DFT results

Ba3YTe2Se3(21-30) surface in P6_3/mcm / r²SCAN+rVV10 / work function 2.65 eV